Calculated properties

interstitial H atom near the interface of Al2O3 with GaN(0001), 5.1 Å into the GaN from interface 2, the N face, (000-1), of GaN against Al2O3, bonded to 1 N at charge +1, bonded to 3 Ga at charge -1 by HISS (remark: one site in one model; the same calculation in HSE06 missed its lab check) → spacing of the (q/q−1) and (q+1/q) charge transition levels, U_eff = ε(q/q−1) − ε(q+1/q), at q = 0 -2.28 eV
gas-phase reaction HfCl2(OH)2 → HfCl2(OH) + OH by PBE0-D3(BJ) (remark: not checked against measurements) → BDE at 298 K 534.5 kJ/mol, molar reaction entropy Δ_rS_m at 298 K and 1 bar 144 J/(mol K)